Simulation summary

Task: estimate the r2SCAN+rVV10 result for the reaction C2H3O2* + H2O → AcOH + OH* at a full inhibitor layer of acetic acid (bound by AcOH + OH* → C2H3O2* + H2O; 3.8 per nm²) on disordered RuO2/Ru(0001) with 3.8 OH nm⁻², a stand-in for ruthenium's native oxide (surface cell area 1.57 nm²) (remark: its electronic state is in doubt; one patch of a glass that a learned potential made; other bonds change too).
Answer: d_TS(H–O) of the bond formed in the reaction 1.12 Å, d_TS(O–H) of the bond cleaved in the reaction 1.40 Å, shorter of the two scissile oxygen–ruthenium bond distances at the transition state 2.15 Å, oxygen–ruthenium distance in the transition state for the longer of the two such bonds broken in the reaction 2.96 Å and lower bound on the imaginary frequency along the reaction coordinate at the transition state 432 cm^-1

Q: What does r2SCAN+rVV10 give for the reaction MoOCl3* + H2 → MoHCl3(OH)* on O-MoOCl3*-bearing amorphous WO3 surface (4.1 OH per nm², representing native WOx) formed by O-H* + MoOCl4 → O-MoOCl3* + HCl (surface cell area 1.46 nm²) (remark: one patch of a glass that a learned potential made; the precursor's own reaction is doubtful)?
A: The d_TS(H–O) of the bond formed in the reaction is 1.31 Å, the d_TS(Mo–H) of the bond formed in the reaction is 1.79 Å, the H-H distance at the transition state, for a bond that the reaction breaks is 1.00 Å and the lower bound on the imaginary frequency along the reaction coordinate at the transition state is 1522 cm^-1.

Q: What does r2SCAN+rVV10 give for the reaction Ru(acac)(CO)2* + H2 → RuH(CO)2* + Hacac on methylated amorphous SiO2 (a model of SiOCH), with 2.8 Si-CH3 and 1.4 OH per nm², carrying the product of O-H* + Ru(acac)2(CO)2 → O-Ru(acac)(CO)2* + Hacac (surface cell area 1.45 nm²) (remark: one patch of a glass that a learned potential made; the slab may have a lower form)?
A: The d_TS(H–O) of the bond formed in the reaction is 1.27 Å, the d_TS(Ru–H) of the bond formed in the reaction is 1.69 Å, the H-H distance at the transition state, for a bond that the reaction breaks is 1.10 Å, the shorter of the two scissile ruthenium–oxygen bond distances at the transition state is 2.09 Å, the ruthenium–oxygen distance in the transition state for the longer of the two such bonds broken in the reaction is 2.24 Å and the lower bound on the imaginary frequency along the reaction coordinate at the transition state is 1192 cm^-1.

Task: estimate the r2SCAN+rVV10 result for the reaction C8H18O3P* + H2 → OctPO3H2 + H* at a full inhibitor layer of octylphosphonic acid (bound by OctPO3H2 → PC8H18O3* + ½ H2; 5.4 per nm²) on bare Cu(111) (1.48 nm² cell).
Answer: d_TS(H–O) of the bond formed in the reaction 1.32 Å, H-H distance at the transition state, for a bond that the reaction breaks 0.95 Å, O-Cu interatomic distance at the TS geometry (min. of 3 bonds broken in the reaction) 2.09 Å, longest oxygen–copper distance in the transition state among the 3 such bonds broken in the reaction 2.96 Å, lower bound on the imaginary frequency along the reaction coordinate at the transition state 862 cm^-1 and zero-point vibrational energy (ZPVE) correction to the transition-state energy vs separated reactants 0.07 eV

Q: What does r2SCAN+rVV10 give for the reaction C2H5S2* → C2H4S + S* + H* at a full inhibitor layer of 1,2-ethanedithiol (bound by ethanedithiol + OH* → C2H5S2* + H2O; 3.3 per nm²) on amorphous HfO2 with 6.7 OH per nm² (1.19 nm² cell) (remark: one patch of a glass that a learned potential made)?
A: The d_TS(H–O) of the bond formed in the reaction is 1.09 Å, the d_TS(S–C) of the bond cleaved in the reaction is 2.26 Å, the d_TS(C–H) of the bond cleaved in the reaction is 1.62 Å and the lower bound on the imaginary frequency along the reaction coordinate at the transition state is 541 cm^-1.

Task: estimate the r2SCAN+rVV10 result for the reaction C4H11O3Si* + H2 → Si(nBu)(OH)3 + H* at a full inhibitor layer of butyltrihydroxysilane (bound by Si(nBu)(OH)3 → SiC4H11O3* + ½ H2; 5.1 per nm²) on bare Ru(0001) (1.57 nm² cell).
Answer: d_TS(H–O) of the bond formed in the reaction 1.25 Å, H-H distance at the transition state, for a bond that the reaction breaks 1.08 Å, O-Ru interatomic distance at the TS geometry (min. of 3 bonds broken in the reaction) 2.17 Å, longest oxygen–ruthenium distance in the transition state among the 3 such bonds broken in the reaction 2.25 Å, lower bound on the imaginary frequency along the reaction coordinate at the transition state 1093 cm^-1 and zero-point vibrational energy (ZPVE) correction to the transition-state energy vs separated reactants 0.07 eV

Task: estimate the r2SCAN+rVV10 result for the reaction MoO2Br* + H2 → MoHOBr(OH)* on Cu2O(100) with 5.6 bridging OH per nm² (a model of copper's native oxide), carrying the product of O-H* + MoO2Br2 → O-MoO2Br* + HBr (1.43 nm² cell).
Answer: d_TS(H–O) of the bond formed in the reaction 1.24 Å, d_TS(Mo–H) of the bond formed in the reaction 1.90 Å, H-H distance at the transition state, for a bond that the reaction breaks 1.07 Å and lower bound on the imaginary frequency along the reaction coordinate at the transition state 1528 cm^-1

Task: estimate the r2SCAN+rVV10 result for the reaction Ru(acac)(CO)2* + H2 → RuH(CO)2* + Hacac on amorphous Si3N4 with 4.3 NH2 and 4.3 NH per nm², carrying the product of N-H* + Ru(acac)2(CO)2 → N-Ru(acac)(CO)2* + Hacac (2.33 nm² cell) (remark: one patch of a glass that a learned potential made; the precursor's own reaction is doubtful; the slab has a lower form).
Answer: d_TS(H–O) of the bond formed in the reaction 1.38 Å, d_TS(Ru–H) of the bond formed in the reaction 1.72 Å, H-H distance at the transition state, for a bond that the reaction breaks 0.98 Å, shorter of the two scissile ruthenium–oxygen bond distances at the transition state 2.10 Å, ruthenium–oxygen distance in the transition state for the longer of the two such bonds broken in the reaction 2.63 Å and lower bound on the imaginary frequency along the reaction coordinate at the transition state 759 cm^-1